DFT results

| crystal | case | theory | remark | result |
|---|---|---|---|---|
| unsupported r-HfO₂(111) film (R3, 5 cation layers) | indexed on a 5.1 × 5.1 × 5.1 Å cell, at +1.5% biaxial strain, bare, faces named by its polarization as cut | r²SCAN+rVV10 | not checked against measurements; the film left that phase as it relaxed, and what it became depends on the search | slab excess energy over the equally strained bulk, divided by the combined area of both faces 1.238 J/m²; energy difference ΔE relative to the undeformed monoclinic (P21/c) bulk crystal 557.1 meV per cation; difference in vacuum energy level, positively poled face minus negatively poled face -2.10 eV |
| a free-standing (001) film of 8 cation layers cut from polar orthorhombic (Pca21) Hf0.5Zr0.5O2 | polar axis c, Hf and Zr in alternate planes, in-plane lattice relaxed, with areas as cut, bare, faces named by its polarization as cut | one-shot HSE06 on r²SCAN+rVV10 orbitals and geometries | not checked against measurements; the film left that phase as it relaxed, and what it became depends on the search | surface excess energy per unit area relative to the parent crystal, averaged over both sides 0.846 J/m²; energy with respect to the bulk monoclinic (P21/c) phase 241.3 meV per cation |
| t-ZrO₂ (100) slab in vacuum (P42/nmc, 8 cation layers) | Miller indices referred to a 3.6 × 3.6 × 5.2 Å cell, clean surface | one-shot HSE06 on r²SCAN+rVV10 orbitals and geometries | not checked against measurements; the film left that phase as it relaxed, and what it became depends on the search | surface excess energy per unit area relative to the parent crystal, averaged over both sides 1.165 J/m²; energy with respect to the bulk monoclinic (P21/c) phase 436.6 meV per cation |